{"formula": "Ba4Sb2Te", "sg": "Pbam", "xc": "r2SCAN+rVV10", "atomic volume [Å³/atom]": 45.5}
{"formula": "BaPbO2", "sg": "C2/c", "xc": "r2SCAN+rVV10", "atomic volume [Å³/atom]": 19.5}
{"formula": "Zr8C7As2", "sg": "P-3m1", "xc": "DFT (r2SCAN)", "atomic volume [Å³/atom]": 15.1}
{"formula": "Ca3Pt4Ge13", "sg": "Pm-3n", "xc": "DFT (r2SCAN)", "atomic volume [Å³/atom]": 18.8}